First-principles data

Pt3Ga5Si (C2/c) | HSE06 | calculated E_gap: 0.00 eV
orthorhombic LiAuCm4O8 (Cmmm) | HSE06 | calculated E_gap: 2.67 eV
trigonal U2ScK3O9 (P-3m1) | r²SCAN | effective mass of holes in the a–b plane: 2.2 m_0 | hole effective mass along c: 1.4 m_0
triclinic SnCu2KF8 (P-1) | r²SCAN | Js: 0.065 T | spin polarisation at the Fermi level: -100 %